DFT results

crystal & system & theory & remark & d$_{TS}$(H–O) of the bond formed in the reaction [Å] & d$_{TS}$(Cu–O) of the bond formed in the reaction [Å] & O–H separation at the saddle point for the bond that breaks [Å] & Cu–O separation at the saddle point for the bond that breaks [Å] & Cu–N separation at the saddle point for the bond that breaks [Å] & minimum possible magnitude of the transition state's imaginary frequency [cm⁻¹] \\
\hline
methylated amorphous SiO$_{2}$ with 2.8 Si-CH$_{3}$/nm² and 1.4 OH/nm² (model of SiOCH) & reaction O-H* + Cu(dmap)2 → O-Cu(dmap)* + Hdmap (Cu(dmap)2 = bis(1-dimethylamino-2-propoxo)copper), 1.45 nm² periodic slab model & r2SCAN+rVV10 & one patch of a glass that a learned potential made; the slab may have a lower form & 1.00 & 2.12 & 1.60 & 2.39 & 2.06 & 68 \\